DFT results

| Formula | Case | Method | Remark | Result |
|---|---|---|---|---|
| α-cristobalite SiO2(101) with 4.9 single silanols per nm² | reaction O-InMe2* + H → O-InMe(CH2)* + H2 (hydrogen abstraction by a radical; following O-H* + InMe3 → O-InMe2* + CH4; the grafted In is bonded to one O and one OH of the surface), 1.63 nm² cell | r2SCAN+rVV10 | no other adsorption site was searched | ZPE(adsorbed pre-reaction complex) − ZPE(separated reactants) 0.00 eV |
| a-InGaO (In:Ga = 1:1) | O atom (of a hydroxyl; neighbours Ga at 1.95 Å (which has 5 O), In at 2.09 Å (6 O), In at 2.49 Å (6 O); H at 0.971 Å; 0.97 Å from the defect) at interstitial H (charge +1; as a hydroxyl; nearest metals Ga at 2.5 Å, Ga at 2.6 Å, In at 2.7 Å, In at 3.0 Å and In at 3.0 Å), smeared by 1 eV, energy axis anchored to the peak position measured for ZnO | r2SCAN with a full core hole | not checked against measurements; a learned potential made the glass | O K-edge σ_abs at peak 1 of 3 1.61 Mb; absolute height of the 2nd of 3 peaks in the oxygen K-edge absorption spectrum 0.74 Mb; absolute height of the 3rd of 3 oxygen K-edge absorption peaks 0.70 Mb |